Ti(NMe2)4 adsorbed on β-Si3N4(0001) with 6.0 F and 6.0 NH per nm² (undissociated, 0.67 molecules/nm²) was studied in r2SCAN+rVV10, where its shortest adsorbate-surface H···H contact (non-bonded) equals 2.08 Å and its largest change in titanium-nitrogen bond length on adsorption equals 0.021 Å. Sn(NMe2)4 adsorbed on Si(111), with one CH3 on each top Si atom (undissociated, 0.87 molecules/nm²) was studied in r2SCAN+rVV10, where its shortest adsorbate-surface H···H contact (non-bonded) equals 2.34 Å and its largest change in tin-nitrogen bond length on adsorption equals 0.016 Å. HCOOH adsorbed on diamond(100)-(2×1), with one H on each dimer atom (coverage 0.99 per nm², intact) was studied in r2SCAN+rVV10, where its shortest adsorbate-surface H···H contact (non-bonded) equals 2.12 Å, its largest change in carbon-oxygen bond length on adsorption equals -0.005 Å, its largest change in oxygen-hydrogen bond length on adsorption equals 0.004 Å and its largest change in carbon-hydrogen bond length on adsorption equals 0.001 Å.